First-principles data

| compound | space group | system | method | remark | result | measured |
|---|---|---|---|---|---|---|
| Sr₂ZrPt₃Sb₄ | P4̄m2, #115 | - | LDA+SOC | - | average DOS within approximately ±0.2 eV of the Fermi level 0.442 states/eV per atom | - |
| C2N2S2Se | Pnma | +3.6% biaxial strain in the (001) plane | rVV10 | doubtful | me* 0.81 m_e | - |
| TaMo₂Si₂C₅ | P3m1, #156 | - | SevenNet-l3i5 (machine-learned potential) | - | lowest q = 0 optical phonon frequency ν_opt (minus sign if imaginary) 32.72 cm⁻¹ | - |
| TaCu3Al2 | P63/mmc | - | PET-OMAD-S (machine-learned potential) | - | V/N 13.5 A^3/atom | - |
| Au5In2Sn2 | P-3m1 | at 0.5 GPa | PBEsol | - | computed E_gap 0.00 eV | - |
| FeCoMnNi | P2/m, #10 | in the unit cell of FeCoPtNi | PBEsol | - | average band velocity magnitude at EF 2.266 10⁵ m/s; spin polarization P close to the Fermi level -38.06 %; largest single-site spin moment (m_max) 3.025 μ_B | - |
| V₂MoAl | P4₂/mmc, #131 | - | LDA | doubtful: it includes the strain energy of another functional's geometry | ΔHf -0.16 eV atom⁻¹ | - |
| K2NiF4-type dicalcium germanate | - | +1.5% equibiaxial strain in (001) | r²SCAN | - | me* 0.43 m_e | - |
| NbW₄Mo | C2/m, #12 | - | PBEsol | - | average DOS within approximately ±0.2 eV of the Fermi level 0.410 states/eV per atom; Voigt–Reuss–Hill shear modulus 142.7 GPa; modulus of elasticity (Hill average) 368.4 GPa; isotropic Poisson ratio (VRH) 0.291; longitudinal wave speed cL in a polycrystal 5.479 km/s; polycrystalline shear wave velocity 2.976 km/s | - |
| Nb₃FeCu | Fmmm, #69 | -2.25% equibiaxial strain in (001) | r²SCAN | - | average DOS within approximately ±0.2 eV of the Fermi level 1.082 states/eV per atom; total energy per atom referenced to zero strain 8.820 meV/atom; ⟨σ∥⟩ (tension positive) -3.669 GPa | - |
| silicon dioxide (SiO₂) | Ama2, #40 | external pressure of 12 GPa | HSE06 | - | cell length a 7.797 angstrom; cell length b 8.252 angstrom; length of lattice vector c 4.383 angstrom; density 2.831 g cm⁻³; mean nearest-neighbor separation 1.600 angstrom; shortest O–neighbor distance in the first coordination shell 1.598 angstrom | SiO2 (amorphous, fused quartz fiber) at ambient pressure: density = 2.2 g/cm³ |
| B2 rhodium aluminide | Pm3̄m, #221 | (110) plane strained biaxially by +2%, remaining dimensions unchanged | HSE06 | - | average DOS within approximately ±0.2 eV of the Fermi level 0.184 states/eV per atom; average band velocity magnitude at EF 7.905 10⁵ m/s | - |
| TaW₄MoAs₆ | P3m1, #156 | [0001] axis strained by +1.6%, remaining dimensions unchanged | r²SCAN | - | average DOS within approximately ±0.4 eV of the Fermi level 1.000 states/eV per atom; total energy per atom referenced to zero strain 5.098 meV/atom; σ (uniaxial, tension positive) 5.615 GPa | - |
| Mg₄SnSe₅ | R3̄m, #166 | - | r²SCAN | - | hole effective mass mh* harmonically averaged over directions 0.678 m_e | - |
| Mn₂NiGaN | P4/mmm, #123 | - | MACE-MPA-0 (machine-learned potential) | - | ΔHf -0.32 eV atom⁻¹ | - |
| B₂AsSb | R3m, #160 | - | rev-vdW-DF2 | - | computed minimum vertical band gap 1.121 eV | - |